Relaxed structures from a DFT study of CH3CH2I adsorbed on Rh(111) precovered with 5.0 I per nm²

They can include metastable forms and reference structures, such as a clean host or a free molecule. Learned potentials proposed many of the starting structures, and made any amorphous part.

A slab (C2H5I6Rh64), relaxed in rev-vdW-DF2 with the first 32 atoms held:
77
Lattice="10.7803 0 0 -5.3901 9.336 0 0 0 25" pbc="T T F"
Rh 0 1.556 6
Rh 2.695 1.556 6
Rh 5.39 1.556 6
Rh 8.085 1.556 6
Rh -1.347 3.89 6
Rh 1.347 3.89 6
Rh 4.043 3.89 6
Rh 6.738 3.89 6
Rh -2.695 6.224 6
Rh 0 6.224 6
Rh 2.695 6.224 6
Rh 5.39 6.224 6
Rh -4.043 8.558 6
Rh -1.348 8.558 6
Rh 1.348 8.558 6
Rh 4.043 8.558 6
Rh 1.347 0.778 8.2
Rh 4.043 0.778 8.2
Rh 6.738 0.778 8.2
Rh 9.433 0.778 8.2
Rh 0 3.112 8.2
Rh 2.695 3.112 8.2
Rh 5.39 3.112 8.2
Rh 8.085 3.112 8.2
Rh -1.347 5.446 8.2
Rh 1.347 5.446 8.2
Rh 4.043 5.446 8.2
Rh 6.738 5.446 8.2
Rh -2.695 7.78 8.2
Rh 0 7.78 8.2
Rh 2.695 7.78 8.2
Rh 5.39 7.78 8.2
Rh -0.002 0.003 10.408
Rh 2.684 0.01 10.377
Rh 8.091 0.001 10.369
Rh 1.333 2.329 10.385
Rh 4.039 2.331 10.363
Rh 6.734 2.337 10.363
Rh 9.424 2.328 10.402
Rh -2.696 4.675 10.358
Rh 0.003 4.653 10.382
Rh 2.688 4.674 10.365
Rh 5.386 4.67 10.374
Rh -4.045 7.006 10.376
Rh -1.356 6.999 10.362
Rh 1.344 7.006 10.374
Rh 4.043 7.004 10.358
Rh -0.008 9.329 10.366
Rh 2.69 1.548 12.545
Rh 5.363 1.567 12.524
Rh 8.085 1.553 12.54
Rh 4.07 3.903 12.509
Rh 6.714 3.887 12.532
Rh -2.686 6.213 12.544
Rh 0.008 6.221 12.512
Rh 5.389 6.221 12.548
Rh -1.341 8.545 12.543
Rh 1.319 8.523 12.543
Rh -0.025 1.576 12.642
Rh -1.339 3.896 12.577
Rh 1.316 3.919 12.565
Rh 2.663 6.235 12.553
Rh -4.04 8.576 12.563
Rh 4.048 8.565 12.564
I 6.58 0.733 14.721
I 2.828 3.231 14.714
I 7.983 4.576 14.746
I 4.053 6.97 14.748
I -2.608 8.483 14.855
I -0.391 1.266 15.341
H -0.17 3.856 16.078
C -0.101 2.974 16.724
H 0.925 2.848 17.089
H 8.622 2.99 17.425
C -1.137 2.921 17.823
H -1.057 1.997 18.414
H -0.981 3.772 18.507

A slab (C2H5I6Rh64), relaxed in rev-vdW-DF2 with the first 32 atoms held:
77
Lattice="10.7803 0 0 -5.3901 9.336 0 0 0 25" pbc="T T F"
Rh 0 1.556 6
Rh 2.695 1.556 6
Rh 5.39 1.556 6
Rh 8.085 1.556 6
Rh -1.347 3.89 6
Rh 1.347 3.89 6
Rh 4.043 3.89 6
Rh 6.738 3.89 6
Rh -2.695 6.224 6
Rh 0 6.224 6
Rh 2.695 6.224 6
Rh 5.39 6.224 6
Rh -4.043 8.558 6
Rh -1.348 8.558 6
Rh 1.348 8.558 6
Rh 4.043 8.558 6
Rh 1.347 0.778 8.2
Rh 4.043 0.778 8.2
Rh 6.738 0.778 8.2
Rh 9.433 0.778 8.2
Rh 0 3.112 8.2
Rh 2.695 3.112 8.2
Rh 5.39 3.112 8.2
Rh 8.085 3.112 8.2
Rh -1.347 5.446 8.2
Rh 1.347 5.446 8.2
Rh 4.043 5.446 8.2
Rh 6.738 5.446 8.2
Rh -2.695 7.78 8.2
Rh 0 7.78 8.2
Rh 2.695 7.78 8.2
Rh 5.39 7.78 8.2
Rh 2.692 0.002 10.374
Rh 5.391 0.002 10.377
Rh 10.777 0.003 10.364
Rh 1.343 2.337 10.361
Rh 4.044 2.336 10.357
Rh 6.728 2.334 10.36
Rh 9.419 2.337 10.37
Rh -2.696 4.67 10.375
Rh 0.002 4.677 10.368
Rh 2.684 4.667 10.402
Rh 5.375 4.683 10.385
Rh -1.349 7.009 10.358
Rh 1.344 7.005 10.41
Rh 4.026 6.999 10.388
Rh 6.735 6.998 10.363
Rh 2.697 9.329 10.374
Rh -0.006 1.534 12.525
Rh 2.675 1.545 12.533
Rh 5.378 1.577 12.549
Rh 8.071 1.576 12.54
Rh -1.401 3.891 12.542
Rh 1.339 3.9 12.537
Rh 6.733 3.906 12.512
Rh -4.019 8.583 12.508
Rh -1.353 8.566 12.538
Rh 4.029 8.568 12.541
Rh 4.049 3.904 12.569
Rh -2.702 6.202 12.551
Rh 0.006 6.232 12.572
Rh 2.7 6.2 12.646
Rh 5.399 6.193 12.566
Rh 1.361 8.56 12.565
I 3.912 2.287 14.741
I -0.118 3.017 14.718
I -1.371 7.033 14.749
I 5.552 7.867 14.715
I 7.385 0.518 14.862
I 2.264 6.052 15.343
H 4.76 5.282 16.032
C 3.881 5.348 16.685
H 3.548 4.344 16.969
H 4.314 7.298 17.547
C 4.038 6.282 17.861
H 4.838 5.902 18.519
H 3.116 6.345 18.458

A slab (C2H5I6Rh64), relaxed in rev-vdW-DF2 with the first 32 atoms held:
77
Lattice="10.7803 0 0 -5.3901 9.336 0 0 0 25" pbc="T T F"
Rh 0 1.556 6
Rh 2.695 1.556 6
Rh 5.39 1.556 6
Rh 8.085 1.556 6
Rh -1.347 3.89 6
Rh 1.347 3.89 6
Rh 4.043 3.89 6
Rh 6.738 3.89 6
Rh -2.695 6.224 6
Rh 0 6.224 6
Rh 2.695 6.224 6
Rh 5.39 6.224 6
Rh -4.043 8.558 6
Rh -1.348 8.558 6
Rh 1.348 8.558 6
Rh 4.043 8.558 6
Rh 1.347 0.778 8.2
Rh 4.043 0.778 8.2
Rh 6.738 0.778 8.2
Rh 9.433 0.778 8.2
Rh 0 3.112 8.2
Rh 2.695 3.112 8.2
Rh 5.39 3.112 8.2
Rh 8.085 3.112 8.2
Rh -1.347 5.446 8.2
Rh 1.347 5.446 8.2
Rh 4.043 5.446 8.2
Rh 6.738 5.446 8.2
Rh -2.695 7.78 8.2
Rh 0 7.78 8.2
Rh 2.695 7.78 8.2
Rh 5.39 7.78 8.2
Rh -0.001 0.008 10.368
Rh 5.383 0.001 10.357
Rh 8.084 0 10.362
Rh 1.347 2.343 10.376
Rh 4.046 2.332 10.377
Rh 6.732 2.337 10.358
Rh 9.42 2.336 10.377
Rh -2.691 4.673 10.389
Rh 0.001 4.667 10.373
Rh 2.687 4.663 10.373
Rh 5.382 4.681 10.391
Rh -4.036 6.999 10.39
Rh -1.347 6.998 10.389
Rh 1.34 7.009 10.373
Rh 4.036 6.999 10.369
Rh -2.708 9.335 10.392
Rh -0.002 1.544 12.541
Rh 5.372 1.565 12.547
Rh 8.085 1.575 12.541
Rh 1.346 3.891 12.536
Rh 6.728 3.907 12.509
Rh 2.708 6.231 12.539
Rh 1.332 8.542 12.526
Rh -1.369 8.553 12.521
Rh 4.013 8.574 12.508
Rh 2.705 1.532 12.568
Rh -1.375 3.884 12.56
Rh 4.068 3.892 12.571
Rh -2.683 6.209 12.639
Rh 5.381 6.197 12.564
Rh -0.01 6.25 12.561
Rh -4.022 8.583 12.558
I 6.727 0.717 14.739
I 5.247 7.9 14.712
I -0.582 2.694 14.844
I 1.423 6.09 14.833
I 3.359 2.718 14.866
H 7.14 3.797 15.221
I -2.393 6.147 15.274
H 5.968 5.063 15.723
C 6.946 4.613 15.932
C 7.165 4.231 17.375
H 8.168 3.813 17.539
H 6.429 3.455 17.646
H 7.021 5.082 18.055
